First-principles data

With DFT-LDA, we obtain for ScInS2 in R3m, no. 160 (remark: doubtful: it includes the strain energy of another functional's geometry) an energy of formation of -1.48 eV per atom.

Calculations on ZrGaAl2 in I4/mmm, no. 139 with RPA@r²SCAN yield an energy of formation of -0.53 eV per atom.

With r2SCAN meta-GGA, we obtain for Au3Cd4 in Immm, no. 71 an energy of formation of -0.17 eV per atom.

With revTPSS, we obtain for Pd3Ag2Pb in Cmmm, no. 65 (remark: doubtful: it includes the strain energy of another functional's geometry) an energy of formation of -0.16 eV per atom.

With DFT (PBEsol), we obtain for Al2B4SbPAs4 in Cm, no. 8 an energy of formation of 0.03 eV per atom.

Calculations on K2NiF4-type Ba2ZrO4 with SevenNet-l3i5 (machine-learned potential) yield an energy of formation of -3.05 eV per atom.

Calculations on AgNCO in Cmcm, no. 63 with TPSS (remark: doubtful: it includes the strain energy of another functional's geometry) yield an energy of formation of 0.43 eV per atom.

With r²SCAN+rVV10, we obtain for Ag2CuSn in P4/mmm, no. 123 an energy of formation of 0.09 eV per atom.

With rev-vdW-DF2, we obtain for Li2HgSiSe4 in Ama2 (remark: doubtful: it includes the strain energy of another functional's geometry) an energy of formation of -0.71 eV per atom.

With HSE06 hybrid DFT, we obtain for Cs2AgRhF6 in Fm-3m, no. 225 an energy of formation of -2.22 eV per atom.

Calculations on Mg3LiCu2 in P4/mmm with OFR2 yield an energy of formation of -0.06 eV per atom.

With r2SCAN meta-GGA, we obtain for Zr2CoNiSi2 in C2/m, no. 12 an energy of formation of -0.81 eV per atom.

With DFT-LDA, we obtain for Au4In3Sn3Sb2 in R3m, no. 160 (remark: doubtful: it includes the strain energy of another functional's geometry) an energy of formation of -0.12 eV per atom.

With DFT (PBEsol), we obtain for W3Ta2NbAl2 in Pm, no. 6 an energy of formation of -0.12 eV per atom.

Calculations on SrP in C2/m, no. 12 with DFT (PBEsol) yield an energy of formation of -0.87 eV per atom.

Calculations on NiCu4Ag4 in I4/mmm with HSE06 hybrid DFT yield an energy of formation of 0.14 eV per atom.

Calculations on Sc2GeTe in I-42d, no. 122 with r²SCAN+D3(BJ) yield an energy of formation of -0.66 eV per atom.

With HSE06 hybrid DFT, we obtain for SrAuSe2 in C2/m (remark: doubtful: the cells may differ in a second way, such as a distortion that only some of them made, so their differences needn't come from the stated change) an energy of formation of -0.83 eV per atom.

Calculations on HgMgSe2 in Cmc21, no. 36 with r2SCAN meta-GGA yield an energy of formation of -0.78 eV per atom.

Calculations on AuGaS2 in I-42d, no. 122 with vdW-DF3-opt2 yield an energy of formation of -0.42 eV per atom.

Calculations on As4S3 in R-3m with r²SCAN+D3(BJ) yield an energy of formation of -0.09 eV per atom.

With r²SCAN-L, we obtain for Ge2Sn3ZnO6 in P4mm, no. 99 (remark: doubtful: it includes the strain energy of another functional's geometry) an energy of formation of -1.21 eV per atom.

With SevenNet-0 (machine-learned potential), we obtain for Nb6W5Ni in Immm, no. 71 an energy of formation of -0.14 eV per atom.

Calculations on C18H22N2O4 in P-1, no. 2 with SevenNet-0+D3(BJ) (machine-learned potential) yield an energy of formation of -0.34 eV per atom.

With rSCAN, we obtain for MgCdO2 in P4/mmm, no. 123 (remark: doubtful: it includes the strain energy of another functional's geometry) an energy of formation of -2.00 eV per atom.

With DFT (PBEsol), we obtain for V12SnAs3 in Fm-3, no. 202 an energy of formation of -0.41 eV per atom.

Calculations on NaHgPbSb in F-43m, no. 216 with MACE-MPA-0 (machine-learned potential) yield an energy of formation of -0.17 eV per atom.

Calculations on PbHg3SSe3 in P3m1, no. 156 with DFT-LDA (remark: doubtful: it includes the strain energy of another functional's geometry) yield an energy of formation of -0.20 eV per atom.

With PET-OMat-S (machine-learned potential), we obtain for WCr4Al in F-43m an energy of formation of -0.04 eV per atom.

With SevenNet-l3i5 (machine-learned potential), we obtain for Zr2Pt6B in Fm-3m, no. 225 an energy of formation of -0.83 eV per atom.

Calculations on ZrNi2Si3 in I4/mmm, no. 139 with r2SCAN meta-GGA yield an energy of formation of -0.72 eV per atom.

With optPBE-vdW, we obtain for La2Y3LuO9 in P3m1, no. 156 (remark: doubtful: it includes the strain energy of another functional's geometry) an energy of formation of -3.72 eV per atom.